At the r2SCAN+D3(BJ) level, BiIn3Te6 (P21/m, #11) shows an a-axis length of 12.47 Å, a length of lattice vector b of 4.263 Å, a c of 13.87 Å, a density ρ of 6.639 g/cc, a mean NN distance of 2.866 Å and a β (conventional cell) of 116.4 degrees.

According to r2SCAN, SnSi8C (Cm) has an a-axis length of 6.554 Å, a length of lattice vector b of 3.784 Å and a c of 15.82 Å.

According to r2SCAN, Ta5Zn (P2/m, #10) has an a-axis length of 4.478 Å, a length of lattice vector b of 3.458 Å, a c of 7.101 Å, a density ρ of 15.44 g/cc, a mean NN distance of 2.806 Å and a mean Zn–neighbor distance (14 nearest neighbors) of 3.003 Å.

According to r2SCAN, a germanium-for-gallium substitution in In3Ga2As3Sb2 (F222, #22) (1 in 6) has an a-axis length of 6.138 Å, a length of lattice vector b of 6.139 Å, a c of 30.64 Å, a mean dopant–neighbour distance over the 4 closest atoms of 2.635 Å and a relative change in volume per atom of 0.710 %.

At the r2SCAN level, a phosphorus-for-selenium substitution (site 2 of 6) in BiAs3Se6 (P21/m, #11) (1 in 24) shows an a-axis length of 11.69 Å, a length of lattice vector b of 3.820 Å, a c of 12.63 Å, a mean dopant–neighbour distance over the 3 closest atoms of 2.508 Å and a relative change in volume per atom of -0.171 %.

At the PBEsol level, a (100) film of CaVO3 (about 8 Å thick) shows an a-axis length of 5.266 Å, a length of lattice vector b of 7.466 Å, a mean NN distance of 1.924 Å and a thickness between the outermost atoms of 7.296 Å.

According to PBEsol, Ir6CoGa5 (Immm, #71) has an a-axis length of 4.232 Å, a length of lattice vector b of 6.008 Å, a c of 12.75 Å, a density ρ of 15.99 g/cc, a mean NN distance of 2.580 Å and a shortest nearest-neighbor distance of 2.555 Å.

At the r2SCAN level, Zr2ZnAl (I4/mmm, #139) shows an a-axis length of 4.350 Å and a c of 7.949 Å.

According to r2SCAN, Ti substituting for Zr in ZrWN2 (P-6m2) (1 in 8) has an a-axis length of 3.642 Å, a c of 4.395 Å, a mean dopant–neighbour distance over the 5 closest atoms of 2.043 Å and a relative change in volume per atom of -1.433 %.

According to r2SCAN, Lu substituting for La in LaCo4B4 (P42/n) (1 in 4) has an a-axis length of 7.025 Å, a c of 3.771 Å, a mean dopant–neighbour distance over the 16 closest atoms of 2.830 Å and a relative change in volume per atom of -1.687 %.

According to r2SCAN, a germanium-for-selenium substitution in Cu2ZnSnSe4 (I-42m, #121) (12.5% Ge) has an a-axis length of 5.663 Å, a c of 11.53 Å, a mean dopant–neighbour distance over the 4 closest atoms of 2.465 Å and a relative change in volume per atom of -0.069 %.

According to PBEsol, Ru2Ag3Cu3 (C2/m, #12) has an a-axis length of 4.675 Å, a length of lattice vector b of 2.691 Å, a c of 17.74 Å, a density ρ of 10.70 g/cc, a mean NN distance of 2.648 Å and a mean Ru–neighbor distance (12 nearest neighbors) of 2.703 Å.

At the PBEsol level, a (110)-cut slab of SrCa4Mg (about 8 Å thick (on the ordered crystal's own axes)) shows an a-axis length of 5.673 Å, a length of lattice vector b of 14.57 Å, a mean NN distance of 3.576 Å and a thickness between the outermost atoms of 5.987 Å.

According to r2SCAN, a platinum-for-iridium substitution in A15 V3Ir (Pm-3n, #223) (25% Pt) has an a-axis length of 4.763 Å, a mean dopant–neighbour distance over the 12 closest atoms of 2.678 Å and a relative change in volume per atom of 0.426 %.

At the r2SCAN level, Cr4N (Fdd2) shows an a-axis length of 8.542 Å, a length of lattice vector b of 9.315 Å, a c of 5.196 Å, a density ρ of 7.134 g/cc, a mean NN distance of 1.902 Å and a shortest nearest-neighbor distance of 1.898 Å.

At the r2SCAN level, Bi substituting for Nb in NbSi4C5 (P3m1) (1 in 7) shows an a-axis length of 3.126 Å, a c of 13.25 Å, a mean dopant–neighbour distance over the 4 closest atoms of 2.303 Å and a relative change in volume per atom of 0.843 %.

At the r2SCAN level, an arsenic-for-tin substitution in La5AuSn2 (Pbam, #55) (1 in 8) shows an a-axis length of 8.354 Å, a length of lattice vector b of 12.95 Å, a c of 4.846 Å, a mean dopant–neighbour distance over the 9 closest atoms of 3.380 Å and a relative change in volume per atom of -1.370 %.

According to r2SCAN, Ba5Bi2P (P-1, #2) has an a-axis length of 8.122 Å, a length of lattice vector b of 9.288 Å and a c of 10.36 Å.

At the r2SCAN level, a magnesium-for-copper substitution in Cu2GaAlO4 (P-3m1, #164) (12.5% Mg) shows an a-axis length of 2.913 Å, a c of 11.48 Å, a mean dopant–neighbour distance over the 2 closest atoms of 1.935 Å and a relative change in volume per atom of 1.099 %.

According to PBEsol, HfCoPt2 (P4/mmm) has an a-axis length of 3.863 Å and a c of 3.922 Å.

At the r2SCAN level, a thallium-for-indium substitution (site 1 of 2) in BaIn2O4 (P21/m, #11) (1 in 8) shows an a-axis length of 6.409 Å, a length of lattice vector b of 4.374 Å, a c of 8.105 Å, a mean dopant–neighbour distance over the 6 closest atoms of 2.298 Å and a relative change in volume per atom of 1.107 %.

At the r2SCAN level, YPd6Cu6 (C2/m, #12) shows an a-axis length of 9.864 Å, a length of lattice vector b of 8.757 Å and a c of 4.941 Å.

According to r2SCAN, an indium-for-gallium substitution in CaRh2GaSi (I4mm, #107) (1 in 5) has an a-axis length of 4.171 Å, a c of 10.18 Å, a mean dopant–neighbour distance over the 5 closest atoms of 2.630 Å and a relative change in volume per atom of 1.937 %.

At the PBEsol level, CdHg4Te5 (I-4m2) shows an a-axis length of 4.624 Å and a c of 32.33 Å.